When Zr2CoGa3 (Cm, monoclinic) is calculated with DFT (r2SCAN), the fractional change in magnetic moment per fractional change in volume is 2.14 and the incompressibility K is 127 GPa. When Ta3InC2 (P6_3/mmc, hexagonal) is calculated with DFT (r2SCAN), the unscreened plasma frequency is 1.82 eV, the rms electron group velocity at EF is 4.54 ×10⁵ m/s, the electrical resistivity times electron MFP is 71.0 ×10⁻¹⁶ Ω m², the plasma frequency along the direction where it is lowest is 1.58 eV, the maximum plasma energy ħω_p is 1.93 eV and the product of bulk resistivity and mean free path (ρ0λ) along the optimal axis is 64.9 ×10⁻¹⁶ Ω m². We ran DFT (r2SCAN) on PtSnO4 (P2/m, monoclinic) and found that its atomic volume is 11.5 Å3/atom. We ran DFT (r2SCAN) on Ni4Zn3 (R-3) and found that its formation energy per atom is -0.19 eV per atom. When MgCuIn2 (P4mm, tetragonal) is calculated with DFT (r2SCAN), the unscreened Drude plasma frequency ħω_p is 8.91 eV, the minimum unscreened plasma energy over polarizations is 8.34 eV, the lowest-energy plasmon is 11.50 eV, the plasmonic FOM (−Re ε/Im ε) at 633 nm is 2.2, the solar-weighted absorptance of an optically thick sample is 13 % and the luminous transmittance of a 10 nm thick film is 18 %. We ran r2SCAN+rVV10 on C8H8O3 (Cc, monoclinic) and found that its effective hole mass 25° away from the [101] direction is 5.6 mₑ, its hole mass along the b-axis is 7.3 mₑ and its effective hole mass 27° away from the [10−1] direction is 22 mₑ. When Ba2Ag3Te4 (Cmce, orthorhombic) is calculated with r2SCAN+rVV10, the calculated VBM–CBM gap is 0.00 eV. When AcMgON (Pca2_1, orthorhombic) is calculated with DFT (r2SCAN), the EFG tensor eigenvalue Vzz for Mg is -0.97 ×10²¹ V/m², the Mg quadrupolar asymmetry parameter ηQ is 0.99, the Mg quadrupolar coupling constant CQ (absolute value) is 4.65 MHz, the position of the highest-frequency peak in the magnesium NQR spectrum is 1.23 MHz, the EFG tensor eigenvalue Vzz for Ac is -33.6 ×10²¹ V/m² and the Ac quadrupolar asymmetry parameter ηQ is 0.33. We ran DFT (r2SCAN) on Y5ScAu6 (Immm, orthorhombic) and found that its width of the photon-energy range with hyperbolic dispersion is 0.00 eV and its ⟨ε2^inter⟩ (800–2500 nm) is 29. We ran r2SCAN+rVV10 on LaRhSb (P6_3/mmc, hexagonal) and found that its DOS(EF) is 1.13 per eV per atom. We ran r2SCAN+rVV10 on AlVTe2O8 (P2_1/c, monoclinic) and found that its dE_g/dP is -68.2 meV/GPa, its calculated derivative of the band gap with respect to ln V is 3.36 eV, its calculated slope of the minimum direct gap vs. ln(V/V0) is 3.19 eV and its incompressibility K is 49.2 GPa. When K2CaCeO4 (P2/m, monoclinic) is calculated with DFT (r2SCAN), the me* (DOS) is 21 mₑ, the conduction-band effective DOS at 300 K is 2.4e+21 per cm³, the ΔE to next CB is 0.14 eV, the hole effective mass is 2.8 mₑ, the hole density-of-states effective mass is 3.3 mₑ and the Nv at 300 K is 1.5e+20 per cm³. When Pr3Si2S8Cl (C2/c) is measured, the density is 3.972 g/cm³ (single crystal, X-ray density). We ran DFT (r2SCAN) on Pr3Si2S8Cl (C2/c) and found that its density is 3.84 g/cm^3. We ran r2SCAN+rVV10 on MoTeSe (P-3m1, trigonal) and found that its electron mass m* in the basal (ab) plane is 0.63 mₑ and its electron effective mass along the c axis is 0.68 mₑ. We ran DFT (r2SCAN) on Ca2NiCoN2 (P4_2/mnm, tetragonal) and found that its volume-specific absorption cross-section σ_abs/V of a small sphere in H₂O (400–700 nm) is 22 μm²/μm³ and its volume-specific absorption cross-section σ_abs/V of a small sphere in H₂O (700–1350 nm) is 7.6 μm²/μm³. We ran DFT (r2SCAN) on CuAg7 (R-3m, rhombohedral) and found that its atomic volume is 16.6 Å3/atom.